Computed values

At the HSE06 (partly with r²SCAN force constants) + T-matrix and Boltzmann transport level, Cr substituting for Ge (CrGe) in zinc blende Ge0.5Si0.5 (RTA solution at 300 K, ordered approximant, uncharged defects at 1 x 10^20/cm3, 2 unpaired e⁻ per defect) (remark: the same calculation in r2SCAN missed its lab check; leaves out scattering by the defect's spin or reorientation; from a small supercell, whose images affect the defect strongly; the real, disordered material conducts heat much less well) shows an upper cutoff frequency for 50% of the cumulative phonon thermal conductivity of 1.6 THz and a mean free path below which phonons carry 50% of the heat of 660 nm.

According to PBEsol + Boltzmann transport with a constant mean free path, Ru2Mg3 (space group P4_132, no. 213) (after r2SCAN structural relaxation) (remark: the same calculation in r2SCAN missed its lab check; the mean Hall coefficient's sign depends on the scattering that is assumed) has a weak-field ordinary Hall coefficient at 295 K of 2.79 ×10⁻¹⁰ m³/C.

At the DD-r²SCAN level, K substituting for Ga (KGa) in GaN (total magnetic moment 0 μB for q = +2 and 1 μB for q = +1) (remark: the spin is unsure; may be a broken-symmetry spin state; such values missed their lab check) shows a vertical transition energy for radiative electron capture, initial charge state +2 of 2.41 eV and a vertical photoionization energy for hole emission from charge state +2 of 1.28 eV.

According to DFT (PBEsol), the band of the symmetric Zn-F stretch of F bonded to two Zn (mixed with the skeletal bend at Zn bonded to two F and two O; 4 modes per cell) on fluorinated wurtzite ZnO(10-10), with 11.9 F per nm² (in-plane cell area of 1.3 nm²) (remark: not checked against measurements; rough, from few k-points) has an IR band intensity per simulation cell (sum over both field directions parallel to the surface) of 96 km/mol.

At the PBEsol with a finer k-mesh on r²SCAN+rVV10 geometries level, a shorted capacitor of wurtzite Al0.75Sc0.25N (0001) between Cr(111) electrodes (8 cation planes thick, ordered alloy with zigzag chains of the rarer cation, bcc Cr strained to fit the film, abrupt single-domain model) (remark: the same calculation in r2SCAN+rVV10 missed its lab check; the electrode is strained by up to 7.1%; an electrode reconstructed; sensitive to spin; includes any change in the interface's bonding) shows an n-type SBH difference between polarization states (away from minus toward the electrode) of -0.05 eV.

At the optB88-vdW//rev-vdW-DF2 level, ZnCl* + H* → Zn* + HCl* on the Co(0001) surface (remark: this method puts whole depositions too far uphill) shows a Δ_rE for separately adsorbed species of 1.50 eV.

According to r2SCAN meta-GGA, an In atom (bonded to 6 O; 3.15 Å from the defect) at interstitial H (charge -1; as a hydroxyl; nearest metals Ga at 2.4 Å, Ga at 2.4 Å, Zn at 2.5 Å, In at 3.1 Å and In at 3.2 Å) in amorphous InGaZnO4 quenched at 3 K/ps (remark: not checked against measurements; a learned potential made the glass; metals trap two of the electrons, and in HSE06 such forms are almost never as stable as charge +1; includes a lasting rearrangement of the glass; without the cell's charged background, about 0.2 eV higher per unit of positive charge; with the core hole its sign may differ) has an initial-state indium 1s core-electron binding energy minus its mean value in the film without defects of 0.02 eV and an initial-state In 1s core-level shift (CLS) from the same atom's binding energy in the pristine structure of -0.10 eV.

According to r2SCAN meta-GGA, wz-GaN with a cation-site Gd concentration of 8.33% ((0001) film, equibiaxial strain +2%, one SQS realization, cell contents Ga44Gd4N48) (remark: not checked against measurements) has a stiffened longitudinal acoustic velocity along c of 7.18 km s⁻¹.

According to ωB97X-D3(BJ), gaseous Pd(CO)4⁻ (doublet, in loosely held pieces, anion of: tetracarbonylpalladium) has a shortest d(Pd–C) of 1.935 Å.

According to r²SCAN-D4/SMD//B3LYP-D4, the aqueous cleavage of the Si-O bond of Si(OH)2-O in the ring Si(OH)2O(Si(OH)2O) (a cluster model of strained SiO2) by water (extra explicit H2O: 3, medium: pure water, mechanism: associative) (remark: this method missed its lab check) has a Gibbs energy of activation at 25 °C taken as the largest increase from the reactants or any preceding minimum of 18.2 kJ mol⁻¹ and a log₁₀(k_TST/s⁻¹) per bond (pure H₂O, 25 °C) of 9.6.

According to detailed balance with unit sticking on rev-vdW-DF2, AlH2(N(CH3)2) on the Al/Co-terminated CoAl(110) surface (remark: this method missed its lab check on binding energies) has a log10 k_des(200 °C) in s⁻¹ of -21.0, a log10 k_des(300 °C) in s⁻¹ of -14.5 and a log10 k_des(400 °C) in s⁻¹ of -10.0.

According to transition-state theory on rev-vdW-DF2//r²SCAN+rVV10, the reaction Hf(NMe2)4 → C8H23HfN4* + H* (by C-H scission; Hf(NMe2)4 = tetrakis(dimethylamido)hafnium) at a full inhibitor layer of butylamine (bound by BuNH2 → C4H10N* + ½ H2; 6.1 per nm²), less one molecule per cell, on clean (111) facet of Cu (1.48 nm² supercell, gas pressure 10 Pa) (remark: not checked against measurements; a product has no bond to the surface, and might desorb; assumes that the H is carried off; with estimated vibrations) has a log10 of the site-normalised net rate (s⁻¹) at 150 °C, parallel reactions not considered of -33.3, a log10 of the site-normalised net rate (s⁻¹) at 250 °C, parallel reactions not considered of -28.0 and a log10 of the site-normalised net rate (s⁻¹) at 350 °C, parallel reactions not considered of -24.3.